Simulation summary

| crystal | symmetry | case | theory | remark | energy of formation [eV per atom] |
|---|---|---|---|---|---|
| GdPd9P5 | P63/mmc | - | PBE+U | - | -0.49 |
| In2GaP3 | P3m1 | - | PET-OMat-S (machine-learned potential) | - | -0.27 |
| MnFeCoNi5 | Pmmm | - | SevenNet-0 (machine-learned potential) | - | -0.03 |
| Cd3SSe2 | I-4m2 | - | SevenNet-0 (machine-learned potential) | - | -0.63 |
| TaSi2C3 | P3m1 | - | rSCAN | doubtful: it includes the strain energy of another functional's geometry | -0.17 |
| WNbMo2 | P2/m | - | SevenNet-l3i5 (machine-learned potential) | - | -0.10 |
| CaRuO3 | Imma | - | revPBE | doubtful: it includes the strain energy of another functional's geometry | -1.63 |
| W2TaN3 | P-6m2 | - | WC | - | -0.81 |
| ZrTiN2 | P-6m2 | - | DFT (PBEsol) | - | -1.83 |
| CdZn3S2Te2 | Amm2 | Imm2 order | DFT (PBE) | doubtful: it includes the strain energy of another functional's geometry | -0.55 |
| MoNb5N6 | P-6m2 | - | PET-OMat-S (machine-learned potential) | - | -0.92 |
| Ta3Mo5 | Pmmm | - | DFT-LDA | - | -0.13 |
| InAl2AsP2 | Cm | - | PET-MAD-S 1.6 (machine-learned potential) | - | -0.58 |
| TaNbS5 | I4mm | - | DFT-LDA | - | -0.62 |
| TiPd5 | F-43m | - | MACE-MPA-0 (machine-learned potential) | - | -0.16 |
| Ge2Sn5C | Pm | - | DFT (PBEsol) | doubtful: it includes the strain energy of another functional's geometry | 0.40 |